Relaxed structures from a DFT study of Cu on Zn's site in ZnSe (F-43m)

They can include metastable forms and reference structures, such as a clean host or a free molecule. Learned potentials proposed many of the starting structures, and made any amorphous part.

A periodic cell (CuSe128Zn127, net moment 1 μB), relaxed in HSE06:
256
Lattice="-11.4021 11.4021 11.4021 11.4021 -11.4021 11.4021 11.4021 11.4021 -11.4021" pbc="T T T"
Zn 5.701 5.701 -5.702
Zn 8.554 8.554 -5.718
Se 4.278 4.278 -4.272
Se 9.979 4.283 -4.285
Se 15.675 4.278 -4.277
Se 7.131 7.131 -4.286
Se 12.826 7.134 -4.291
Se 9.98 9.98 -4.293
Se 7.134 12.826 -4.291
Se 4.278 15.675 -4.277
Zn 5.711 2.855 -2.852
Zn 11.401 2.857 -2.855
Zn 2.855 5.711 -2.852
Zn 8.556 5.708 -2.858
Zn 14.247 5.709 -2.859
Zn 5.708 8.557 -2.858
Zn 11.402 8.557 -2.862
Zn 2.857 11.401 -2.855
Zn 8.557 11.402 -2.862
Zn 5.709 14.247 -2.859
Zn 17.097 2.854 -2.848
Zn 2.853 17.098 -2.848
Se 4.293 1.432 -1.422
Se 9.98 1.43 -1.426
Se 15.669 1.429 -1.425
Se 1.432 4.293 -1.422
Se 7.135 4.284 -1.428
Se 12.825 4.284 -1.429
Se 4.284 7.135 -1.428
Se 9.98 7.133 -1.43
Se 1.43 9.98 -1.426
Se 7.133 9.98 -1.43
Se 4.284 12.825 -1.429
Se 1.428 15.67 -1.425
Cu 0 0 0.001
Zn 5.712 0 0
Zn 11.402 0 0
Zn 17.092 0 0
Zn 2.882 2.882 -0.011
Zn 8.557 2.857 0
Zn 14.247 2.857 -0.001
Zn 0 5.713 0
Zn 5.716 5.716 -0.003
Zn 11.402 5.709 0
Zn 2.857 8.557 0
Zn 8.558 8.559 -0.001
Zn 0 11.402 0
Zn 5.709 11.402 0
Zn 2.857 14.247 -0.001
Zn 0 17.092 0
Se 1.434 1.435 1.342
Se 7.134 1.429 1.424
Se 12.824 1.43 1.425
Se 18.511 1.432 1.422
Se 4.295 4.295 1.425
Se 9.979 4.284 1.428
Se 15.669 4.284 1.427
Se 1.428 7.135 1.424
Se 7.136 7.137 1.429
Se 12.824 7.133 1.43
Se 4.284 9.98 1.428
Se 9.98 9.98 1.43
Se 1.43 12.824 1.425
Se 7.133 12.824 1.43
Se 4.284 15.669 1.427
Se 1.432 18.512 1.421
Zn 2.839 0.007 2.799
Zn 8.556 0 2.848
Zn 14.248 0 2.848
Zn 19.964 -0.008 2.799
Zn 0.007 2.84 2.799
Zn 5.706 2.854 2.847
Zn 2.853 5.707 2.847
Zn -0.001 8.557 2.848
Zn 0 14.248 2.848
Zn -0.008 19.965 2.799
Zn 11.403 2.857 2.854
Zn 17.093 2.855 2.851
Zn 8.557 5.709 2.858
Zn 14.247 5.708 2.857
Zn 5.709 8.557 2.858
Zn 11.402 8.557 2.861
Zn 2.857 11.403 2.854
Zn 8.557 11.402 2.861
Zn 5.708 14.248 2.857
Zn 2.855 17.093 2.851
Se 1.419 -1.419 4.236
Se -1.42 1.419 4.236
Se 4.265 1.423 4.25
Se 9.979 -4.283 4.285
Se 15.675 -4.278 4.276
Se 7.131 -1.425 4.274
Se 12.825 -1.426 4.275
Se 18.538 -1.423 4.25
Se 9.979 1.426 4.275
Se 15.673 1.425 4.274
Se 1.423 4.265 4.25
Se 7.129 4.278 4.276
Se 12.825 4.283 4.285
Se -1.425 7.131 4.274
Se 4.278 7.129 4.276
Se 9.978 7.134 4.29
Se -4.283 9.979 4.285
Se 1.426 9.979 4.275
Se 7.134 9.978 4.29
Se -1.426 12.825 4.275
Se 4.283 12.825 4.285
Se -4.278 15.675 4.276
Se 1.425 15.673 4.274
Se -1.423 18.539 4.25
Zn 5.701 -5.701 5.701
Zn 11.401 -5.71 5.717
Zn 8.553 -2.851 5.702
Zn 2.842 -2.842 5.676
Zn 14.252 -2.849 5.699
Zn 0 0 5.674
Zn 5.692 0.001 5.685
Zn 11.402 0 5.701
Zn 17.112 -0.001 5.685
Zn -2.842 2.842 5.676
Zn 2.848 2.848 5.684
Zn 8.551 2.849 5.699
Zn 14.251 2.851 5.702
Zn -5.701 5.701 5.701
Zn 0.001 5.692 5.685
Zn 5.701 5.701 5.7
Zn 11.403 5.71 5.717
Zn -2.851 8.553 5.702
Zn 2.849 8.552 5.699
Zn 8.56 8.56 5.726
Zn -5.71 11.401 5.717
Zn 0 11.402 5.701
Zn 5.71 11.403 5.717
Zn -2.849 14.253 5.699
Zn 2.85 14.251 5.702
Zn -0.001 17.112 5.685
Se 7.124 -4.273 7.125
Se 12.827 -4.271 7.127
Se 4.268 -1.424 7.111
Se 9.976 -1.423 7.127
Se 15.685 -1.423 7.117
Se 1.422 1.422 7.109
Se 7.119 1.423 7.117
Se 12.828 1.423 7.127
Se -1.424 4.268 7.111
Se 4.271 4.271 7.116
Se 9.977 4.271 7.127
Se -4.273 7.124 7.125
Se 1.423 7.119 7.117
Se 7.124 7.124 7.13
Se -1.423 9.976 7.127
Se 4.271 9.977 7.127
Se -4.271 12.827 7.127
Se 1.423 12.828 7.127
Se 9.979 -7.137 7.151
Se 12.825 7.137 7.151
Se -7.137 9.979 7.151
Se 9.983 9.983 7.165
Se 7.137 12.825 7.152
Zn 5.693 -2.845 8.544
Zn 2.845 0 8.541
Zn 8.545 0.001 8.547
Zn 0 2.845 8.541
Zn 5.694 2.845 8.545
Zn -2.846 5.693 8.544
Zn 2.845 5.694 8.545
Zn 0.001 8.545 8.547
Zn 5.691 8.547 8.55
Zn 11.394 -8.563 8.602
Zn 8.548 -5.696 8.555
Zn 11.402 -2.846 8.553
Zn 11.402 2.846 8.553
Zn 8.547 5.691 8.55
Zn -5.696 8.548 8.554
Zn 11.41 8.563 8.602
Zn -8.563 11.394 8.602
Zn -2.846 11.403 8.553
Zn 2.845 11.402 8.553
Zn 8.563 11.41 8.602
Se 7.107 -7.107 9.976
Se 4.265 -4.265 9.972
Se 9.973 -4.268 9.977
Se 1.422 -1.422 9.971
Se 7.118 -1.423 9.973
Se -1.422 1.422 9.971
Se 4.269 1.422 9.972
Se 9.972 1.422 9.976
Se -4.266 4.265 9.972
Se 1.422 4.269 9.972
Se 7.118 4.267 9.974
Se -7.107 7.107 9.976
Se -1.423 7.118 9.973
Se 4.267 7.118 9.974
Se 9.97 7.11 9.98
Se -4.268 9.974 9.977
Se 1.422 9.972 9.976
Se 7.109 9.97 9.98
Se 9.968 -9.968 10.059
Se -9.968 9.968 10.059
Zn 8.52 -8.52 11.412
Zn 5.686 -5.686 11.405
Zn 2.843 -2.843 11.403
Zn 8.544 -2.845 11.401
Zn 0 0 11.402
Zn 5.693 0 11.402
Zn -2.844 2.843 11.403
Zn 2.843 2.843 11.401
Zn 8.544 2.845 11.402
Zn -5.686 5.686 11.405
Zn 0 5.693 11.402
Zn 5.686 5.686 11.399
Zn -8.52 8.52 11.411
Zn -2.845 8.545 11.401
Zn 2.845 8.545 11.402
Zn 8.52 8.52 11.392
Se 9.968 9.969 12.745
Se 9.969 -7.109 12.824
Se 7.118 -4.267 12.829
Se 4.269 -1.422 12.832
Se 9.972 -1.422 12.827
Se 1.422 1.422 12.833
Se 7.118 1.423 12.83
Se -1.422 4.269 12.832
Se 4.265 4.265 12.831
Se 9.973 4.268 12.826
Se -4.267 7.118 12.829
Se 1.422 7.118 12.83
Se 7.107 7.107 12.827
Se -7.11 9.97 12.824
Se -1.422 9.972 12.827
Se 4.267 9.974 12.826
Zn 8.548 5.695 14.249
Zn 5.695 8.549 14.249
Zn 8.546 -5.691 14.254
Zn 5.694 -2.845 14.259
Zn 2.845 0 14.263
Zn 8.545 -0.001 14.256
Zn 0 2.845 14.263
Zn 5.693 2.845 14.26
Zn -2.846 5.694 14.259
Zn 2.845 5.693 14.26
Zn -5.691 8.547 14.253
Zn -0.001 8.545 14.256
Se 7.124 -7.124 15.673
Se 4.271 -4.271 15.687
Se 1.422 -1.422 15.694
Se -1.422 1.422 15.694
Se 4.268 1.424 15.693
Se -4.271 4.271 15.687
Se 1.424 4.268 15.693
Se -7.124 7.124 15.673
Zn 2.848 -2.848 17.12
Zn 0 0 17.13
Zn -2.848 2.848 17.12
Zn 2.842 2.842 17.128
Se 1.419 1.419 18.567

A periodic cell (CuSe128Zn127, charge -1), relaxed in HSE06:
256
Lattice="-11.4021 11.4021 11.4021 11.4021 -11.4021 11.4021 11.4021 11.4021 -11.4021" pbc="T T T"
Se 9.995 9.994 -9.996
Zn 11.366 8.58 -8.579
Zn 8.58 11.366 -8.58
Se 9.977 7.123 -7.123
Se 7.123 9.977 -7.123
Zn 5.696 5.697 -5.697
Zn 11.397 5.703 -5.703
Zn 8.549 8.549 -5.708
Zn 5.703 11.398 -5.704
Se 4.273 4.273 -4.273
Se 9.976 4.274 -4.274
Se 15.675 4.278 -4.278
Se 7.124 7.124 -4.274
Se 12.827 7.128 -4.278
Se 4.274 9.977 -4.274
Se 9.977 9.977 -4.281
Se 7.128 12.827 -4.278
Se 4.277 15.676 -4.278
Zn 17.109 2.853 -2.853
Zn 14.25 5.704 -2.854
Zn 11.399 8.553 -2.856
Zn 8.553 11.4 -2.856
Zn 5.704 14.251 -2.854
Zn 2.853 17.11 -2.853
Zn 5.687 2.84 -2.84
Zn 11.4 2.849 -2.85
Zn 2.839 5.688 -2.84
Zn 8.548 5.698 -2.849
Zn 5.698 8.548 -2.849
Zn 2.849 11.401 -2.85
Se 4.264 1.424 -1.424
Se 9.974 1.424 -1.425
Se 15.683 1.425 -1.425
Se 1.424 4.265 -1.424
Se 7.123 4.274 -1.425
Se 12.828 4.275 -1.425
Se 4.274 7.124 -1.425
Se 9.977 7.126 -1.426
Se 1.424 9.975 -1.425
Se 7.126 9.977 -1.426
Se 4.275 12.828 -1.425
Se 1.425 15.683 -1.425
Zn 5.68 0 0
Zn 11.402 0 0
Zn 17.124 0 0
Zn 2.823 2.823 0.035
Zn 8.545 2.848 0.002
Zn 14.258 2.849 -0.002
Zn 0 5.681 0
Zn 5.699 5.699 0.004
Zn 11.402 5.7 0
Zn 2.849 8.546 0.002
Zn 8.552 8.553 0.001
Zn 0 11.402 0
Zn 5.701 11.402 0
Zn 2.849 14.259 -0.002
Zn 0 17.124 0
Se 4.265 -1.424 1.424
Se 9.975 -1.425 1.424
Se 15.683 -1.425 1.424
Se 1.408 1.408 1.408
Se 7.121 1.424 1.425
Se 12.829 1.424 1.424
Se 18.54 1.423 1.424
Se -1.424 4.264 1.424
Se 4.279 4.28 1.426
Se 9.976 4.275 1.425
Se 15.681 4.273 1.425
Se 1.425 7.122 1.425
Se 7.128 7.128 1.426
Se 12.827 7.126 1.426
Se -1.425 9.975 1.424
Se 4.275 9.976 1.425
Se 9.977 9.977 1.427
Se 1.424 12.83 1.424
Se 7.126 12.827 1.426
Se -1.425 15.683 1.425
Se 4.274 15.681 1.425
Se 1.424 18.54 1.424
Zn 5.687 -2.84 2.84
Zn 11.401 -2.85 2.849
Zn 2.823 0.035 2.824
Zn 8.546 0.002 2.849
Zn 14.259 -0.003 2.848
Zn 0.037 2.823 2.822
Zn 11.403 2.849 2.849
Zn 17.118 2.839 2.84
Zn -2.84 5.686 2.84
Zn 14.256 5.698 2.849
Zn 0.002 8.545 2.849
Zn -2.85 11.401 2.849
Zn 2.848 11.403 2.849
Zn -0.003 14.259 2.849
Zn 5.698 14.256 2.849
Zn 2.84 17.117 2.84
Zn 17.11 -2.853 2.853
Zn 5.695 2.853 2.853
Zn 2.853 5.695 2.854
Zn 8.553 5.703 2.854
Zn 5.703 8.553 2.854
Zn 11.404 8.552 2.856
Zn 8.553 11.404 2.857
Zn -2.853 17.109 2.853
Se 4.273 -4.273 4.273
Se 9.976 -4.274 4.274
Se 15.676 -4.278 4.278
Se 1.424 -1.424 4.265
Se 7.124 -1.425 4.274
Se 12.828 -1.426 4.275
Se -1.424 1.424 4.264
Se 4.279 1.426 4.28
Se 9.976 1.425 4.276
Se 15.681 1.425 4.274
Se -4.273 4.272 4.273
Se 1.425 4.28 4.28
Se 7.128 4.278 4.278
Se 12.828 4.273 4.274
Se -1.426 7.123 4.274
Se 4.278 7.128 4.278
Se 9.977 7.127 4.278
Se -4.274 9.976 4.274
Se 1.425 9.976 4.275
Se 7.127 9.977 4.278
Se -1.426 12.828 4.275
Se 4.273 12.828 4.274
Se -4.278 15.676 4.278
Se 1.424 15.681 4.274
Zn 5.696 -5.697 5.696
Zn 11.397 -5.703 5.703
Zn 14.251 -2.854 5.704
Zn 2.839 -2.84 5.687
Zn 8.548 -2.849 5.698
Zn 0 0.001 5.681
Zn 5.699 0.004 5.699
Zn 11.402 0 5.701
Zn -2.84 2.839 5.687
Zn 14.256 2.849 5.698
Zn 2.853 2.853 5.695
Zn 8.553 2.854 5.704
Zn -5.697 5.696 5.697
Zn 0.004 5.699 5.699
Zn 5.705 5.705 5.705
Zn 11.406 5.703 5.703
Zn -2.85 8.548 5.698
Zn 2.853 8.553 5.704
Zn 8.561 8.562 5.714
Zn -5.704 11.397 5.703
Zn -0.001 11.402 5.701
Zn 5.702 11.407 5.703
Zn -2.855 14.251 5.704
Zn 2.848 14.256 5.698
Se 9.976 -7.123 7.123
Se 7.124 -4.274 7.124
Se 12.827 -4.278 7.128
Se 4.274 -1.425 7.124
Se 9.977 -1.426 7.126
Se 1.425 1.425 7.122
Se 7.128 1.426 7.129
Se 12.827 1.426 7.126
Se -1.425 4.274 7.124
Se 4.278 4.278 7.129
Se 9.977 4.278 7.128
Se -4.275 7.124 7.124
Se 1.425 7.128 7.129
Se 7.128 7.129 7.129
Se 12.826 7.123 7.123
Se -7.124 9.977 7.123
Se -1.427 9.976 7.126
Se 4.278 9.977 7.128
Se 9.977 9.978 7.137
Se -4.279 12.827 7.128
Se 1.425 12.827 7.126
Se 7.122 12.828 7.123
Zn 8.548 -5.707 8.549
Zn 5.698 -2.849 8.548
Zn 2.849 0.002 8.546
Zn 0.002 2.849 8.546
Zn -2.849 5.698 8.548
Zn -5.708 8.549 8.549
Zn 11.367 -8.579 8.579
Zn 11.4 -2.856 8.553
Zn 8.553 0.001 8.553
Zn 5.703 2.854 8.553
Zn 11.404 2.857 8.553
Zn 2.853 5.704 8.554
Zn 8.561 5.714 8.562
Zn 0 8.553 8.553
Zn 5.714 8.562 8.562
Zn 11.436 8.579 8.579
Zn -8.58 11.367 8.579
Zn -2.857 11.399 8.553
Zn 2.856 11.404 8.553
Zn 8.578 11.437 8.579
Se 9.994 -9.994 9.993
Se 7.122 -7.123 9.977
Se 4.273 -4.274 9.976
Se 9.977 -4.281 9.977
Se 1.424 -1.425 9.975
Se 7.126 -1.426 9.977
Se -1.425 1.424 9.975
Se 4.276 1.425 9.977
Se 9.977 1.427 9.978
Se -4.274 4.273 9.976
Se 1.425 4.275 9.977
Se 7.127 4.278 9.977
Se -7.123 7.123 9.977
Se -1.426 7.126 9.977
Se 4.278 7.128 9.977
Se 9.977 7.137 9.977
Se -9.995 9.994 9.994
Se -4.281 9.977 9.977
Se 1.426 9.978 9.978
Se 7.137 9.978 9.977
Cu 11.402 -11.401 11.4
Zn 8.579 -8.579 11.366
Zn 5.703 -5.703 11.398
Zn 8.553 -2.857 11.4
Zn 2.849 -2.85 11.401
Zn 0 0 11.403
Zn 5.701 0 11.403
Zn -2.85 2.849 11.401
Zn 2.849 2.849 11.404
Zn 8.553 2.857 11.404
Zn -5.704 5.703 11.398
Zn -0.001 5.701 11.403
Zn 5.703 5.703 11.407
Zn -8.58 8.58 11.367
Zn -2.857 8.553 11.4
Zn 2.856 8.553 11.404
Zn 8.579 8.579 11.437
Se 7.128 -4.279 12.827
Se 4.275 -1.426 12.828
Se 1.424 1.424 12.83
Se 7.126 1.426 12.828
Se -1.426 4.275 12.829
Se 4.273 4.273 12.828
Se -4.279 7.128 12.827
Se 1.426 7.126 12.828
Se 7.123 7.122 12.827
Zn 5.703 -2.855 14.251
Zn 2.849 -0.003 14.259
Zn -0.003 2.848 14.259
Zn 5.698 2.849 14.256
Zn -2.854 5.704 14.251
Zn 2.849 5.698 14.256
Se 4.277 -4.278 15.676
Se 1.424 -1.426 15.683
Se -1.425 1.424 15.683
Se 4.274 1.425 15.681
Se -4.278 4.278 15.676
Se 1.425 4.274 15.681
Zn 2.853 -2.853 17.109
Zn 0 -0.001 17.124
Zn 2.84 2.84 17.117
Zn -2.854 2.853 17.11
Se 1.424 1.424 18.539

A periodic cell (CuSe128Zn127, net moment 1 μB), relaxed in DD-r2SCAN (15.6% exact exchange):
256
Lattice="-11.328 11.328 11.328 11.328 -11.328 11.328 11.328 11.328 -11.328" pbc="T T T"
Zn 5.663 5.664 -5.664
Zn 8.498 8.499 -5.68
Se 9.914 4.255 -4.257
Se 7.084 7.085 -4.257
Se 12.742 7.088 -4.262
Se 4.255 9.914 -4.257
Se 9.915 9.915 -4.264
Se 7.087 12.742 -4.262
Se 4.25 4.25 -4.243
Se 15.573 4.25 -4.248
Se 4.25 15.573 -4.248
Zn 5.674 2.837 -2.832
Zn 11.327 2.839 -2.835
Zn 16.986 2.835 -2.828
Zn 2.836 5.674 -2.832
Zn 8.501 5.671 -2.838
Zn 14.154 5.672 -2.839
Zn 5.67 8.501 -2.838
Zn 11.327 8.501 -2.842
Zn 2.838 11.327 -2.835
Zn 8.501 11.328 -2.842
Zn 5.671 14.155 -2.839
Zn 2.835 16.986 -2.828
Se 4.264 1.423 -1.412
Se 9.915 1.421 -1.416
Se 15.567 1.419 -1.415
Se 1.423 4.265 -1.412
Se 7.088 4.256 -1.418
Se 12.741 4.256 -1.419
Se 4.256 7.089 -1.418
Se 9.915 7.087 -1.42
Se 1.42 9.915 -1.416
Se 7.086 9.915 -1.42
Se 4.256 12.741 -1.419
Se 1.419 15.568 -1.415
Cu 0 0 0.001
Zn 5.675 0 0.001
Zn 11.327 0 0.001
Zn 16.98 0 0.001
Zn 8.501 2.839 0.001
Zn 14.154 2.839 0
Zn 2.862 2.863 -0.008
Zn -0.001 5.675 0.001
Zn 5.679 5.679 -0.002
Zn 11.327 5.672 0.001
Zn 2.838 8.502 0.001
Zn 8.503 8.503 0
Zn -0.001 11.328 0.001
Zn 5.672 11.328 0.001
Zn 2.838 14.154 0
Zn -0.001 16.981 0.001
Se 1.424 1.425 1.337
Se 7.087 1.419 1.416
Se 12.74 1.421 1.417
Se 18.391 1.423 1.413
Se 4.267 4.267 1.417
Se 9.914 4.256 1.42
Se 15.567 4.256 1.419
Se 1.419 7.088 1.416
Se 7.09 7.09 1.421
Se 12.74 7.087 1.421
Se 4.256 9.915 1.42
Se 9.915 9.915 1.422
Se 1.42 12.741 1.417
Se 7.086 12.741 1.421
Se 4.256 15.567 1.419
Se 1.423 18.391 1.413
Zn 2.82 0.008 2.782
Zn 8.5 0 2.83
Zn 14.154 0 2.831
Zn 19.834 -0.008 2.782
Zn 0.007 2.821 2.782
Zn 5.669 2.835 2.829
Zn 11.328 2.839 2.836
Zn 16.981 2.837 2.834
Zn 2.834 5.67 2.829
Zn 8.501 5.672 2.84
Zn 14.154 5.671 2.839
Zn -0.001 8.501 2.831
Zn 5.671 8.501 2.84
Zn 11.328 8.501 2.843
Zn 2.838 11.329 2.836
Zn 8.501 11.328 2.843
Zn 0 14.155 2.831
Zn 5.671 14.155 2.839
Zn 2.836 16.982 2.834
Zn -0.009 19.835 2.782
Se 15.572 -4.25 4.249
Se 1.409 -1.41 4.21
Se 7.084 -1.416 4.247
Se 12.741 -1.417 4.248
Se 18.418 -1.414 4.224
Se -1.411 1.41 4.21
Se 4.237 1.413 4.224
Se 9.914 1.417 4.248
Se 15.571 1.416 4.247
Se 1.413 4.238 4.224
Se 7.082 4.25 4.249
Se -1.417 7.085 4.247
Se 4.25 7.083 4.249
Se 1.416 9.914 4.248
Se -1.417 12.742 4.248
Se -4.251 15.573 4.249
Se 1.415 15.571 4.247
Se -1.414 18.418 4.224
Se 9.914 -4.255 4.258
Se 12.741 4.255 4.258
Se 9.913 7.088 4.264
Se -4.256 9.915 4.258
Se 7.087 9.913 4.264
Se 4.255 12.741 4.258
Zn 2.823 -2.824 5.639
Zn -0.001 0 5.638
Zn 5.655 0.001 5.649
Zn 17 -0.001 5.649
Zn -2.824 2.823 5.639
Zn 2.829 2.829 5.648
Zn 0.001 5.655 5.649
Zn -0.002 17.001 5.649
Zn 5.663 -5.664 5.665
Zn 11.326 -5.673 5.681
Zn 8.497 -2.832 5.666
Zn 14.159 -2.83 5.663
Zn 11.327 0 5.665
Zn 8.495 2.83 5.663
Zn 14.158 2.832 5.666
Zn -5.664 5.664 5.665
Zn 5.664 5.664 5.664
Zn 11.329 5.673 5.681
Zn -2.832 8.498 5.666
Zn 2.83 8.496 5.663
Zn 8.504 8.504 5.69
Zn -5.673 11.327 5.681
Zn -0.001 11.328 5.665
Zn 5.672 11.329 5.681
Zn -2.831 14.16 5.663
Zn 2.831 14.158 5.666
Se 9.914 -7.09 7.106
Se 7.077 -4.245 7.08
Se 12.743 -4.243 7.082
Se 4.24 -1.415 7.066
Se 9.911 -1.414 7.081
Se 1.412 1.413 7.064
Se 7.072 1.413 7.071
Se 12.744 1.414 7.081
Se -1.415 4.24 7.066
Se 4.242 4.243 7.071
Se 9.911 4.243 7.082
Se -4.246 7.078 7.08
Se 1.413 7.073 7.071
Se 7.077 7.078 7.085
Se 12.741 7.09 7.105
Se -7.091 9.914 7.105
Se -1.414 9.911 7.081
Se 4.243 9.912 7.082
Se 9.917 9.918 7.119
Se -4.244 12.744 7.082
Se 1.413 12.745 7.081
Se 7.09 12.741 7.106
Zn 11.319 -8.507 8.547
Zn 8.492 -5.658 8.5
Zn 5.656 -2.827 8.489
Zn 11.328 -2.827 8.499
Zn 2.826 0 8.486
Zn 8.489 0.001 8.493
Zn 0 2.827 8.486
Zn 5.656 2.827 8.49
Zn 11.327 2.827 8.499
Zn -2.827 5.656 8.489
Zn 2.826 5.657 8.49
Zn 8.491 5.654 8.496
Zn -5.659 8.493 8.5
Zn 0 8.489 8.493
Zn 5.653 8.491 8.496
Zn 11.336 8.507 8.547
Zn -8.507 11.32 8.547
Zn -2.828 11.328 8.499
Zn 2.827 11.328 8.499
Zn 8.507 11.336 8.547
Se 7.06 -7.061 9.912
Se 4.237 -4.238 9.908
Se 9.908 -4.24 9.913
Se 1.412 -1.413 9.907
Se 7.071 -1.413 9.909
Se -1.413 1.413 9.907
Se 4.24 1.413 9.908
Se 9.907 1.413 9.912
Se -4.238 4.237 9.908
Se 1.412 4.241 9.908
Se 7.071 4.239 9.91
Se -7.061 7.061 9.912
Se -1.414 7.072 9.909
Se 4.239 7.072 9.91
Se 9.904 7.063 9.916
Se -4.24 9.909 9.913
Se 1.412 9.907 9.912
Se 7.063 9.905 9.916
Se 9.903 -9.904 9.993
Se -9.904 9.904 9.992
Zn 8.465 -8.465 11.338
Zn 5.648 -5.649 11.332
Zn 2.824 -2.825 11.329
Zn 8.488 -2.826 11.328
Zn -0.001 0 11.329
Zn 5.655 0 11.329
Zn -2.825 2.825 11.329
Zn 2.824 2.825 11.328
Zn 8.488 2.826 11.329
Zn -5.649 5.649 11.331
Zn 5.648 5.649 11.326
Zn -0.001 5.656 11.329
Zn -8.466 8.465 11.337
Zn -2.827 8.489 11.328
Zn 2.826 8.489 11.329
Zn 8.464 8.465 11.32
Se 9.904 -7.063 12.741
Se 7.071 -4.239 12.747
Se 4.24 -1.413 12.749
Se 9.907 -1.413 12.745
Se 7.071 1.413 12.748
Se -1.413 4.241 12.749
Se 4.237 4.238 12.749
Se 9.908 4.24 12.744
Se -4.24 7.072 12.747
Se 1.413 7.072 12.748
Se 7.06 7.061 12.745
Se -7.064 9.905 12.741
Se -1.413 9.907 12.745
Se 4.239 9.909 12.744
Se 9.903 9.904 12.665
Se 1.412 1.413 12.75
Zn 8.49 -5.654 14.162
Zn 5.656 -2.827 14.167
Zn 2.826 0 14.171
Zn 8.489 -0.001 14.164
Zn -0.001 2.827 14.171
Zn 5.656 2.827 14.168
Zn -2.827 5.657 14.167
Zn 2.826 5.656 14.168
Zn 8.492 5.658 14.157
Zn -5.654 8.491 14.162
Zn -0.001 8.489 14.164
Zn 5.658 8.493 14.157
Se 7.077 -7.078 15.572
Se 4.242 -4.243 15.586
Se 1.412 -1.413 15.593
Se -1.413 1.413 15.593
Se 4.24 1.415 15.592
Se -4.244 4.243 15.586
Se 1.414 4.24 15.592
Se -7.078 7.078 15.572
Zn 2.829 -2.829 17.009
Zn -0.001 0 17.019
Zn -2.83 2.829 17.009
Zn 2.823 2.823 17.018
Se 1.41 1.41 18.447
